Calculated properties

Within HSE06, a complex of the F interstitial and B at the C position in 4H-carborundum (lowest-energy configuration for each charge state) (remark: not checked against measurements) is found to have a change in defect formation energy at -1.5% volumetric strain under hydrostatic deformation, charge state +1, Fermi level at the VBM of 297 meV, a change in defect formation energy at +1.5% volumetric strain under hydrostatic deformation, charge state +1, Fermi level at the VBM of -290 meV, a change in defect formation energy at -2% biaxial strain in the (001) plane for charge state +1, with the Fermi level at the VBM of 463 meV, a formation energy at -1% strain under [100] uniaxial stress relative to the unstrained crystal, charge state +1, energetically most favourable orientation, Fermi level at the valence band maximum of 118 meV and a formation energy at +1% strain under [100] uniaxial stress relative to the unstrained crystal, charge state +1, energetically most favourable orientation, Fermi level at the valence band maximum of -78 meV.
Within r2SCAN, an In atom (bonded to 5 O; 3.57 Å from the defect) at an O vacancy holding one H (charge -1; as H on metal; the missing O was bonded to 2 In and 1 Ga; nearest metals Ga at 1.9 Å, In at 2.2 Å, In at 2.5 Å, In at 3.5 Å and In at 3.7 Å) in amorphous multicomponent oxide with In, Ga and Zn cations in a mole ratio of 3:1:1 (remark: not checked against measurements; a learned potential made the glass; it may ionize in a larger cell; metals trap two of the electrons, and in HSE06 such forms are almost never as stable as charge +1; without the cell's charged background, about 0.2 eV higher per unit of positive charge; with the core hole its sign may differ) is found to have an initial-state contribution to the In 1s binding energy shift from the average over In atoms in the defect-free film of -0.12 eV and an initial-state chemical shift of the In 1s XPS binding energy from the same atom's defect-free value of 0.06 eV.